zinc-blende SiGe (F-43m), interstitial F, an ordered alloy, charge 0, spin 1/2, about Cs symmetry, nucleus: Ge with 1 F at 2.20 Å and 3 Si at 2.36 Å, with the most spin; HSE06 (remark: this charge is never the stable one; the isotropic part lacks core polarization); ⁷³Ge Fermi contact hyperfine interaction -78.2 MHz; ⁷³Ge dipolar hyperfine constant T (A∥ = a_iso + 2T) -16.3 MHz